DFT results

PBEsol gives Ge1 Pd2 Si1 Ti2 (R3m) an elastic stiffness coefficient c13 of 100.2 GPa, an elastic stiffness coefficient c33 of 263.1 GPa, an elastic stiffness coefficient c44 of 51.22 GPa, a Poisson's ratio ν_H in the Hill approximation of 0.332, a longitudinal sound speed in the polycrystalline material of 5.849 km/s and a transverse elastic wave velocity in the polycrystal of 2.936 km/s.

PBEsol gives titanium iridium nitride (Ti2IrN) (R-3m) an elastic stiffness coefficient c13 of 157.3 GPa, an elastic stiffness coefficient c33 of 516.8 GPa, an elastic stiffness coefficient c44 of 80.57 GPa, a free-carrier plasma energy averaged over all directions of 5.229 eV, an ab-plane unscreened plasma frequency of 5.978 eV and a ρ_0λ averaged over transport directions of 7.999 10⁻¹⁶ Ω m².